Simulation summary

| Compound | Symmetry | Case | Functional | Remark | Result |
|---|---|---|---|---|---|
| WC-type WN | - | - | DFT-r2SCAN | - | density of states within about 0.2 eV of the Fermi energy 0.498 states/eV per atom; ⟨vF⟩ 7.199 10⁵ m/s |
| rhombohedral Fe2Co3Pt3 | No. 166 | - | DFT-PBEsol | - | density of states within about 0.2 eV of the Fermi energy 1.007 states/eV per atom; spin polarization near EF -66.96 %; max. atomic spin moment ms 2.847 μB |
| rhombohedral Mg5Zn3SSe7 | No. 160 | - | PET-OMat-S (machine-learned potential) | without LO-TO splitting | highest Γ-point phonon frequency 362 cm⁻¹ |
| 2H delafossite AgCoO2 | - | +0.75% biaxial strain in the (0001) plane | DFT-PBEsol | - | strain perpendicular to the (0001) plane -0.471 % |
| trigonal Li4ClI3 | No. 156 | - | DFT (LDA) | - | harmonic mean of the directional hole effective masses 0.800 m0; arithmetic mean of the Voigt and Reuss shear moduli 4.89 GPa; E_VRH 13.37 GPa; elastic stiffness c11 22.76 GPa; elastic stiffness c12 17.49 GPa |
| AlHO2 | - | sheet | PET-OMAD-S (machine-learned potential) | - | minimum optical phonon frequency ω_min at the Γ point (imaginary modes negative) 135.6 cm⁻¹ |
| Cd2Mn2SeTe3 | Cm | - | DFT-PBEsol | - | volume 30.5 Å3/atom |
| monoclinic Sc2GaAlS5O | No. 8 | - | MACE-MPA-0 (machine-learned potential) | - | volume 18.7 Å3/atom |